DFT results

dangling bond on a silicon atom with two Si and one O nearest neighbors, in the vicinity of the HfSiO4/Si(001) interface (0.7 Å into the Si from interface 1, the upper (001) face of Si against HfSiO4, total charge +1, reaction: Si-H + H on an anion → bare Si + H2) was studied in HSE06 (remark: one path at one site in one model; this method missed its lab check), where its reverse energy barrier equals 0.10 eV.
NiCl2* → NiCl* + Cl* on Ni(111) was studied in rev-vdW-DF2, where its nickel-chlorine distance in the activated complex (bond being broken) equals 2.81 Å, its magnitude of the TS imaginary frequency with the slab atoms held fixed equals 80 cm⁻¹, its total net Bader charge of the adsorbed species in the TS geometry equals -0.59 e and its zero-point vibrational energy correction to the forward reaction barrier equals -0.01 eV.
the reaction Hf(NH2)(Cp)* → Hf(NH2)* + (Cp)* on Hf/N-terminated HfN(100) was studied in optB88-vdW//rev-vdW-DF2 (remark: this method puts whole depositions too far uphill), where its reaction energy relative to isolated adsorbed species, without coadsorbate interactions equals 1.21 eV.
Within PBEsol on r²SCAN geometries, one impact of a neutral 25 eV Xe atom on F-terminated Si(100)-(2×1) (one F per dimer atom) (θi = 0°, b = 1.31 Å from Si at −2.5 Å and 0.63 Å from Si at −3.9 Å relative to the top, T_slab = 0 K) (remark: not checked against measurements; a longer run might end differently; one trajectory, not a mean) is found to have a lasting energy change of the relaxed slab holding the Xe and whatever left it, at rest, relative to the untouched slab and the free projectile of 9.18 eV.
Within ωB97M-V/C-PCM//B3LYP-D4 with no outer waters, [Mn(H2O)6]^3+ + C2H6O7P2^2- = [Mn(C2H6O7P2)(H2O)4]^+ + 2 H2O (aqueous) (ligand, in any protonation state: 1-hydroxyethane-1,1-diphosphonate) (remark: the same calculation in ωB97M-V/SMD missed its lab check) is found to have a binding constant expressed as log10 K at 25 °C of 45.0.
Within harmonic transition-state theory on optB88-vdW//rev-vdW-DF2, H loss from Si2H6* to give SiH3SiH2* and H* on the Si-terminated (112) facet of tetragonal-phase WSi2 already carrying 6.4 Br adatoms per nm² (surface cell area 1.24 nm²) (remark: the same calculation in rev-vdW-DF2 missed its lab check on clean surfaces' barriers; the layer has a lower arrangement that the search missed; the saddle has no imaginary mode on a rigid slab; the surface itself rearranges; the saddle is mainly another motion than the bond's breaking) is found to have a log10 γ (reaction probability per gas-phase collision with the surface, no blocking by the layer, 300 °C) of -10.3.
The In_{Ge}–Li_{i} pair in diamond-cubic germanium in Fd-3m (at the measured lattice, charge 0, C3v symmetry, atom: the defect's Li, with 9 Ge and 1 In as neighbours) was studied in r²SCAN, where its on-site IFC along the stiffest principal axis (rest of the lattice fixed) equals 3.42 eV/Å², its on-site force constant along the intermediate principal axis (all other atoms fixed) equals 2.77 eV/Å² and its minimum principal value of the onsite force-constant tensor Φii (all other atoms clamped) equals 2.72 eV/Å².
The Li_{Al}–Sc_{Al} pair in wurtzite aluminum nitride in P63mc (charge +1, spin 3/2, about Cs symmetry, nucleus: Al with 4 N at 1.87 to 1.89 Å, 5.1 Å from the atom with the most spin, mean of 2 alike) was studied in HSE06, where its ²⁷Al quadrupolar coupling constant equals 3.73 MHz, its EFG asymmetry parameter η equals 0.47, its Voronoi atomic spin population ρ equals -0.004 electrons, its atomic s spin population ρs (PAW sphere) equals -0.003 electrons, its l = 1 component of the spin population in the atom's PAW sphere equals -0.005 electrons and its Nd↑ − Nd↓ in the atom's PAW sphere equals 0.004 electrons.
The N_{O}–O_{N} pair in sinoite (disilicon dinitride oxide) (charge -1, spin 1/2, about C1 symmetry, nucleus: O with 2 Si at 1.61 to 1.63 Å, 1.61 Å from the atom with the most spin) was studied in r²SCAN on HSE06 geometries (remark: this charge is never the stable one), where its ¹⁷O quadrupole coupling constant equals -4.31 MHz and its Voronoi atomic spin population ρ equals 0.089 electrons.
rutile TiO2 with 2 Al_Ti and 1 V_O per 8-f.u. cell (lowest arrangement found, (110) film strained 50% of the way to the lattice of SnO2, space group P1) was studied in PBEsol (remark: not checked against measurements; the film keeps a shear from its dopants' order; its symmetry isn't settled), where its in-plane film strain due to the basal lattice mismatch (positive if tensile) equals 2.43 % and its in-plane strain εc imposed through lattice constant c (tensile > 0) equals 4.48 %.
O-site-doped In2O3 (Ia-3) with [Se]/([Se] + [O]) = 1.04% (4.8×10²⁰ cm⁻³) (periodic dopants in the neutral charge state, lattice vectors of the r2SCAN-relaxed undoped host, spin-orbit effects omitted) was studied in r²SCAN (remark: not checked against measurements), where its host-band free-carrier density normalised to the dopant density equals 0.00.
interstitial oxygen near the interface between Al2O3 and Ge(001) (0.6 Å into the Ge from interface 2, the lower (001) face of Ge against Al2O3, bonded to 2 Ge at charge 0, bonded to 1 Al + 2 Ge at charge -2, Fermi level at the VBM of Ge, against O2 molecules) was studied in r²SCAN (remark: one site in one model; not checked against measurements), where its formation energy, charge state -2 equals -1.43 eV.